Computed values

## amorphous InGaZnO4 (cooled at 270 K/ps), O atom (of a hydroxyl; neighbours Zn at 2.05 Å (which has 4 O), Ga at 2.06 Å (5 O), In at 2.59 Å (6 O); H at 0.976 Å; 0.98 Å from the defect) at interstitial H (charge +1; as a hydroxyl; nearest metals Ga at 2.4 Å, Zn at 2.5 Å, Zn at 2.6 Å, In at 2.9 Å and Zn at 2.9 Å)
LAK on r²SCAN geometries results
remark: such values missed their lab check; a learned potential made the glass; includes a lasting rearrangement of the glass
C_Q (e²qQ/h) of ¹⁷O: -5.41 MHz
electric field gradient asymmetry parameter: 0.58

## amorphous In-Ga-Zn oxide (In:Ga:Zn = 2:1:1), O atom (bonded to 2 In, 1 Ga and 1 Zn; 2.63 Å from the defect) at an O vacancy (charge +2; the missing O was bonded to 2 In and 2 Ga; nearest metals In at 2.2 Å, In at 2.5 Å, Ga at 2.5 Å, Ga at 2.6 Å and In at 3.0 Å)
DFT (r2SCAN) results
remark: such values missed their lab check; a learned potential made the glass; includes a lasting rearrangement of the glass
C_Q (e²qQ/h) of ¹⁷O: -3.60 MHz
electric field gradient asymmetry parameter: 0.51